GGA-PBEsol run on Ga3AlBN5 (space group R3m, #160) finished: lowest ω_opt(Γ) (< 0 if imaginary) = 91.30 cm^-1
GGA-PBEsol run on strontium copper silicide (Sr2CuSi) (space group R3m, #160) finished: C33 = 40.59 GPa, C44 = 4.09 GPa, direction-averaged ωp = 2.883 eV, unscreened plasma energy in the basal plane = 3.492 eV, intraband plasma energy for polarisation parallel to the c axis = 0.744 eV, direction-averaged ρλ = 22.98 10⁻¹⁶ Ω m²
AM05 run on cesium silver chloride (Cs2AgCl) (space group Cmcm, #63) (remark: doubtful: it includes the strain energy of another functional's geometry) finished: E_f = -0.88 eV/atom
MACE-MPA-0 (machine-learned potential) run on LaOH (space group R-3m, #166) finished: E_f = -2.36 eV/atom
r2SCAN+D3(BJ)-ATM run on C (space group Fd-3m, #227), +3.38% shear strain between [001] and [110] finished: E_strained − E_unstrained = 11.87 meV per atom, shear component of the stress tensor = 20.02 GPa
MACE-MPA-0 (machine-learned potential) run on Bi2SeO6 (space group Ccce, #68) finished: lowest ω_opt(Γ) (< 0 if imaginary) = 56.30 cm^-1
r²SCAN run on CsRbCu4V2S8 (space group Pm, #6) finished: atomic volume = 23.6 A^3/atom
GGA-PBEsol run on strontium copper chloride (SrCuCl4) (space group I4/mcm, #140) (remark: not the ground state) finished: calculated VBM–CBM gap = 0.00 eV
rev-vdW-DF2 run on MnAsS4 (space group C2/m, #12) finished: total magnetic moment per atom = 0.34 μ_B/atom
PET-MAD-S 1.6 (machine-learned potential) run on indium aluminum antimonide (In2Al3Sb5) (space group Imm2, #44) finished: lowest ω_opt(Γ) (< 0 if imaginary) = 38.63 cm^-1, directionally averaged lattice thermal conductivity κL at 300 K = 12.30 W m⁻¹ K⁻¹, Tr(κL)/3 at 300 K with zero isotopic mass variance = 12.38 W m⁻¹ K⁻¹
GGA-PBEsol run on V4IrAu intermetallic (space group P4/mmm, #123) (remark: without LO-TO splitting) finished: top zone-centre optical mode = 280 cm^-1
r²SCAN run on Cd2SnSeS3 (space group Cm, #8) finished: atomic volume = 27.6 A^3/atom
LAK run on Pt7Cu intermetallic (space group Fm-3m, #225) finished: E_f = -0.09 eV/atom
r²SCAN run on Nb4MoAl intermetallic (space group P4/mmm, #123) finished: c-axis resistivity–mean free path product = 22.47 10⁻¹⁶ Ω m²
r2SCAN-L run on Co4Hf3V intermetallic (space group Im-3m, #229) finished: total magnetic moment per atom = 0.65 μ_B/atom
HSEsol+SOC run on yttrium nickel telluride (Y2Ni2Te) (space group P-6m2, #187), +2% biaxial strain in the (0001) plane finished: calculated VBM–CBM gap = 0.00 eV
TPSS run on B1 ZnO, -0.5% uniaxial strain along [001] finished: E_strained − E_unstrained = 0.273 meV per atom, longitudinal stress in uniaxial tension (+) or compression (−) = -0.835 GPa
vdW-DF-C09 run on CoNiGeSi3 (space group R3m, #160), -0.8% uniaxial strain along [0001] finished: calculated VBM–CBM gap = 0.00 eV
PET-OMAD-S (machine-learned potential) run on PtRh intermetallic (space group Pmmn, #59) finished: bulk modulus = 278 GPa
GGA-PBEsol run on VIr2Zn intermetallic (space group P4/mmm, #123), -2% biaxial strain in the (001) plane finished: lowest ω_opt(Γ) (< 0 if imaginary) = 88.05 cm^-1
rigid-ion Morse (force field) run on rutile SnO2, -0.75% biaxial strain in the (100) plane finished: E_strained − E_unstrained = 1.378 meV per atom, mean in-plane stress σ∥ (positive = tensile) = -2.475 GPa
PET-MAD-S 1.6 (machine-learned potential) run on barium scandium oxide (Ba3Sc4O9) (space group R-3, #148), +1.5% biaxial strain in the (11-20) plane finished: atomic volume = 14.7 A^3/atom
rSCAN run on tantalum zirconium tungsten carbide (TaZr2W3C3) (space group P3m1, #156) finished: density of states N(E) averaged over approximately EF ± 0.2 eV = 0.411 states/eV per atom
mBEEF run on BaInGe (space group C2/m) finished: density of states N(E) averaged over approximately EF ± 0.2 eV = 0.134 states/eV per atom